Simulation summary

| Compound | System | Method | Remark | Result |
|---|---|---|---|---|
| amorphous 5:1:6 indium-gallium-zinc oxide | O atom (neighbours Ga at 1.84 Å (which has 4 O), Zn at 1.95 Å (3 O), In at 2.10 Å (5 O); 2.49 Å from the defect) at an O vacancy holding two H (charge +1; as two H on metals; the missing O was bonded to 4 Zn; nearest metals Zn at 1.8 Å, Zn at 1.9 Å, Zn at 1.9 Å, Zn at 2.1 Å and Ga at 3.5 Å) | LAK on r2SCAN geometries | a learned potential made the glass; the structure isn't a minimum in HSE06; this form is never the stable one in HSE06 | net s spin on the atom (in its PAW sphere) 0.002 electrons; net p spin on the atom (in its PAW sphere) 0.030 electrons |
| gas-phase dissociative ionization e⁻ + tBuNH2 → CH3C(CH2)(CH3)NH2⁺ (rearranged) + H + 2 e⁻ | parent molecule: tert-butylamine | CCSD(T)//ωB97X-D3(BJ) | - | thermochemical threshold energy at 0 K 9.27 eV |
| saddle point for gas-phase formation of Rh(SiH2Cl)Cl2 from RhCl3 and SiH2 by insertion | singlet path, step 2 of 2 | ωB97X-D3(BJ) | - | Rh-Cl distance (bond that the reaction breaks) 2.94 Å; Rh-Cl Mayer bond order (bond that the reaction breaks) 0.19; Rh-Si distance (bond that the reaction forms) 2.21 Å; Rh-Si Mayer bond order (bond that the reaction forms) 1.06; Si-Cl distance (bond that the reaction forms) 2.08 Å; Si-Cl Mayer bond order (bond that the reaction forms) 1.03 |
| the reaction Rh(CO)4* → Rh(CO)3* + CO* on Rh(111) precovered with 4.0 CO per nm² | 1.01 nm² cell | harmonic transition-state theory on rev-vdW-DF2 | this method missed its lab check on clean surfaces' barriers; a ligand is bound by another atom than usual | log10 of the forward rate constant in s⁻¹ (200 °C) 11.5; log10 of the forward rate constant in s⁻¹ (300 °C) 11.8; log10 of the forward rate constant in s⁻¹ (400 °C) 12.0 |
| amorphous In-Ga oxide (In:Ga = 3:1) | 12 O atoms (those within 4 Å of the defect) at an O vacancy (charge +2; the missing O was bonded to 3 In; nearest metals In at 2.3 Å, In at 2.5 Å, In at 2.6 Å, In at 2.6 Å and Ga at 3.5 Å) | r2SCAN meta-GGA | not checked against measurements; a learned potential made the glass; without the cell's charged background, about 0.2 eV higher per unit of positive charge | mean initial-state O 1s binding-energy shift (relative to the same atoms without the defect) 0.09 eV |
| TiN(111), with a full layer of NH in the places of the next N | band of the skeletal bend at NH bonded to three Ti (mixed with the antisymmetric Ti-N stretch of NH bonded to three Ti; Ti-N stretch of NH bonded to three Ti; 21 modes per cell), 0.9 nm² cell | DFT (PBEsol) | such values missed their lab check in r2SCAN+rVV10; an idealized termination; less sure, as it couples to atoms that were held | harmonic wavenumber (intensity-weighted mean) 452 cm-1 |
| formation of AlH(SiCl2CH3)(CH3) from AlH(CH3)2 and SiCl2 via gas-phase insertion | - | ωB97X-D3(BJ) | - | Hirshfeld charge on the Al in the product 0.46 e; Hirshfeld charge on the Si in the product 0.21 e |
| isolated neutral C–Pt diatomic system | lowest electronic state found, positive if the Pt end is positive | scalar-relativistic r2SCAN | - | dipole moment (1.1 Å apart) -1.00 D; dipole moment (1.2 Å apart) -0.33 D; dipole moment (1.3 Å apart) 0.21 D; dipole moment (1.4 Å apart) 0.62 D; dipole moment (1.5 Å apart) 0.91 D |
| Ca/Si co-substituted Al0.67Sc0.33N in the layered hexagonal phase, kept flat, with cation-site fractions of 4.17% and 4.17%, respectively | stress-free, one quasi-random Al28Sc16Si2Ca2N48 cell | r2SCAN+rVV10 | the same calculation in HSE06 missed its lab check | calculated band gap (counting any defect levels) 1.91 eV |
| tetragonal (P42/nmc) HfO2 with Al on 12.5% of the cation sites and compensating vacancies on 3.12% of the O sites, with the dopants clustered on neighbouring sites | stress-free, Hf28Al4O62 cell | DFT (PBEsol) | not checked against measurements; the tetragonal cell is distorted, and is tetragonal only on average | mean optical permittivity 4.84 |
| dissociative electron ionisation of an isolated Ta(SH)2 molecule into Ta(SH)⁺, neutral SH and 2 outgoing electrons | - | CCSD(T)//ωB97X-D3(BJ) | not checked against measurements; a ground state's spin is unsure | thermochemical threshold energy at 0 K 11.21 eV |
| the second intermediate in the aqueous cleavage of the Hf-O bond of Hf(OH)3-OAl(OH)2(H2O) (a cluster model of doped or mixed HfO2) by H3PO4 | 3 further explicit waters, etchant at 1 mol/L, a path on which the metal first binds the new group; at this point: with the bond whole and a new group other than water on the metal | B3LYP-D4/C-PCM | - | Hf-O distance (bond to the leaving group) 2.153 Å |